Calculated properties

formula	symmetry	system	theory	result
strontium lead titanium oxide (SrPbTi$_2$O$_6$)	I4mm	-	r2SCAN	calculated density 6.56 g/cm^3; ΔE vs. competing phases 8 meV atom⁻¹; E$_{coh}$ 6.08 eV/atom
Na3YBr6	P21/c	-	r2SCAN	calculated VBM–CBM gap 4.81 eV
ordered Mg$_{0.5}$Hg$_{0.5}$F$_2$	C2/c	-	HSE06	calculated VBM–CBM gap 4.29 eV
intermetallic TiAu$_4$(301) surface	I4/m	-	r2SCAN	electron work function 4.48 eV
intermetallic Ni$_2$TiIn	Fm$\bar{3}$m	-	derived from VASP (r2SCAN) and from the RPA on formation and cohesion (on r2SCAN's orbitals)	formation energy difference (RPA − DFT) 0.006 eV/atom
calcite-type BO$_3$Sc	-	-	AFQMC on cohesion (with the RPA's size correction)	AFQMC cohesive energy 6.97 eV/atom; ratio of the correlation contribution to the total cohesive energy 27 %
zirconium tantalum germanide (Zr$_2$Ta$_3$Ge$_4$)	P2$_1$/c	-	r2SCAN	shear modulus G 100 GPa; Young modulus 252 GPa
Al$_2$SeTe$_2$	Imm2	-	AFQMC on cohesion (against r2SCAN)	cohesive energy correction ΔE$_{coh}$ from AFQMC 0.09 eV/atom
As$_2$Ge$_3$Te$_6$(0001) surface	R$\bar{3}$m	-	r2SCAN+rVV10	surface energy 0.17 J m⁻²
ilmenite-type CuO$_3$V	R$\bar{3}$	-	r2SCAN, of the electrons alone, at long wavelengths	n 4.254; optical birefringence 0.567
gadolinium nickel oxide (GdNiO$_3$)	Pnma	(001) face	r2SCAN	electron work function 5.55 eV
barium manganese oxide (Ba$_8$Mn$_8$O$_{21}$)	Pm	-	r2SCAN	K$_0$ 107 GPa